{"compound": "triclinic C₁₇H₂₂O₅S", "space_group": "P1", "system": "external pressure of 3 GPa", "method": "MGGAC", "remark": "doubtful", "hole effective mass (harmonic mean over directions) [mₑ]": 4.014}
{"compound": "trigonal Be3 Hg2 S8 Zn3", "space_group": "P3m1", "method": "GGA-PBEsol", "hole effective mass (harmonic mean over directions) [mₑ]": 0.697}
{"compound": "triclinic Ge4 P4 Ru1", "space_group": "P1", "system": "ε = -2.25% along [100], all other strain components zero", "method": "MVS", "hole effective mass (harmonic mean over directions) [mₑ]": 0.992}
{"compound": "tetragonal Al2 P1 Sb1", "space_group": "I4̄2d", "method": "GGA-PBEsol", "hole effective mass (harmonic mean over directions) [mₑ]": 0.298}
{"compound": "cubic Cl6 K1 V1", "space_group": "F4̄3m", "system": "uniaxial strain ε = -1% along [111]", "method": "GGA-PBEsol", "remark": "doubtful", "hole effective mass (harmonic mean over directions) [mₑ]": 1.491}
{"compound": "trigonal Se2 Si1", "space_group": "P3̄m1", "system": "+2.25% (0001) biaxial strain, out-of-plane dimension fixed", "method": "PBEsol+D3(BJ)", "hole effective mass (harmonic mean over directions) [mₑ]": 0.477}
{"compound": "orthorhombic Ni1 O3 Se1", "space_group": "Pnma", "method": "r²SCAN+rVV10", "remark": "not the ground state", "hole effective mass (harmonic mean over directions) [mₑ]": 2.218, "largest atomic spin magnetic moment [Bohr magnetons]": 1.708, "experiment": "ordered moment 2.11 μB (perovskite, for Ni, 2.3 K, neutron powder diffraction)"}
{"compound": "Mg4CdZnS6", "space_group": "P2/m", "system": "at 4 GPa", "method": "TASK", "hole effective mass (harmonic mean over directions) [mₑ]": 0.780}
{"compound": "rhombohedral Al3 Ga1 In1 P5", "space_group": "R3m", "system": "+2.4% isotropic strain within the (0001) plane", "method": "DFT-LDA", "hole effective mass (harmonic mean over directions) [mₑ]": 0.280}
{"compound": "monoclinic Cu2 Hg1 S2 Se1 Si1 Te1", "space_group": "Cm", "system": "uniaxial strain ε = +3% along [001]", "method": "HSE", "remark": "doubtful", "hole effective mass (harmonic mean over directions) [mₑ]": 0.697}
{"compound": "tetragonal Bi1 Ga1 Pt2 Zr2", "space_group": "I4̄2d", "system": "+2% isotropic strain within the (110) plane", "method": "r²SCAN", "hole effective mass (harmonic mean over directions) [mₑ]": 0.393, "energy relative to the unstrained structure [meV/atom]": 11.58, "mean in-plane stress σ_∥ (positive = tensile) [GPa]": 4.193}
{"compound": "rhombohedral As1 Cd1 Ga1 Se1", "space_group": "R3m", "method": "rSCAN", "hole effective mass (harmonic mean over directions) [mₑ]": 0.101}
{"compound": "orthorhombic Ge1 Si5", "space_group": "C222", "method": "GFN1-xTB (tight binding)", "remark": "doubtful: the gap is so narrow that the bands may be inverted", "hole effective mass (harmonic mean over directions) [mₑ]": 0.290}
{"compound": "monoclinic Al8 As4 Ga1 In1 P6", "space_group": "Pm", "method": "GGA-PBEsol", "hole effective mass (harmonic mean over directions) [mₑ]": 0.272}
{"compound": "trigonal Bi1 Br6 Cd1 K1", "space_group": "P312", "method": "WC", "hole effective mass (harmonic mean over directions) [mₑ]": 2.518, "Hill-averaged shear modulus G_H [GPa]": 4.51, "elastic stiffness constant C44 [GPa]": 4.51}
{"compound": "GaAlSe2", "space_group": "P-6m2", "method": "DFT-LDA", "hole effective mass (harmonic mean over directions) [mₑ]": 0.371}
{"compound": "Ca2NiPtO6", "space_group": "P-3m1", "method": "r²SCAN", "hole effective mass (harmonic mean over directions) [mₑ]": 2.446}
{"compound": "C4H8N2S2", "space_group": "C2/c", "method": "PBEsol+D3(BJ)", "hole effective mass (harmonic mean over directions) [mₑ]": 3.000}
{"compound": "Na2PdI6", "space_group": "R-3", "method": "vdW-DF-cx", "hole effective mass (harmonic mean over directions) [mₑ]": 0.521}
{"compound": "trigonal Al4 Ga3 In1 N8", "space_group": "P3m1", "method": "EV93", "hole effective mass (harmonic mean over directions) [mₑ]": 0.855}
{"compound": "NaBiPb2O6", "space_group": "C2/m", "method": "GGA-PBEsol", "hole effective mass (harmonic mean over directions) [mₑ]": 2.128, "Hill-averaged shear modulus G_H [GPa]": 23.93, "Hill Young's modulus E_H [GPa]": 60.11, "VRH Poisson's ratio": 0.256, "longitudinal wave velocity of the polycrystalline aggregate [km/s]": 3.144}
{"compound": "KHI2", "space_group": "R-3m", "method": "BEEF-vdW", "hole effective mass (harmonic mean over directions) [mₑ]": 1.063, "elastic stiffness constant C11 [GPa]": 7.99, "elastic stiffness constant C12 [GPa]": 5.98, "elastic stiffness constant C13 [GPa]": 7.86, "elastic stiffness constant C33 [GPa]": 20.59}
{"compound": "orthorhombic Cd2 Mg1 Te4 Zn1", "space_group": "Pmm2", "method": "SCAN", "hole effective mass (harmonic mean over directions) [mₑ]": 0.259}
{"compound": "monoclinic As2 Ca4 Cd1 Mg1 P2", "space_group": "Cm", "method": "GGA-PBEsol", "hole effective mass (harmonic mean over directions) [mₑ]": 0.540}
{"compound": "C6H18BGaO", "space_group": "P21/c", "system": "at 0.5 GPa", "method": "r²SCAN+D3(BJ)", "hole effective mass (harmonic mean over directions) [mₑ]": 3.807}
{"compound": "trigonal Ca2 Hg1 O3", "space_group": "P3̄m1", "method": "PBEsol+D3(BJ)", "remark": "doubtful", "hole effective mass (harmonic mean over directions) [mₑ]": 0.739}
{"compound": "YAgSe2", "space_group": "C2/m", "system": "+3% biaxial strain in the (100) plane, other dimensions held", "method": "r²SCAN", "hole effective mass (harmonic mean over directions) [mₑ]": 0.693, "energy relative to the unstrained structure [meV/atom]": 15.51, "mean in-plane stress σ_∥ (positive = tensile) [GPa]": 3.049}
{"compound": "trigonal Cd1 Se2 Te1 Zn2", "space_group": "P3m1", "system": "at the lattice parameters of MgZn₂Se₂Te", "method": "r²SCAN", "hole effective mass (harmonic mean over directions) [mₑ]": 0.309}
{"compound": "CaMgTi4O10", "space_group": "Amm2", "system": "+0.5% uniaxial strain along [001]", "method": "r²SCAN+D3(BJ)", "hole effective mass (harmonic mean over directions) [mₑ]": 2.388, "energy relative to the unstrained structure [meV/atom]": 0.113, "uniaxial stress (+ tensile, − compressive) [GPa]": 0.524}
{"compound": "tetragonal O9 Pb2 Sn1 Zr3", "space_group": "P4/mmm", "method": "r²SCAN+rVV10", "hole effective mass (harmonic mean over directions) [mₑ]": 0.499}
{"compound": "HfTi2SiO8", "space_group": "Pmmn", "method": "AM05", "hole effective mass (harmonic mean over directions) [mₑ]": 2.143}
{"compound": "β-cristobalite SiO₂", "space_group": "I4̄2d", "method": "r²SCAN", "hole effective mass (harmonic mean over directions) [mₑ]": 3.231}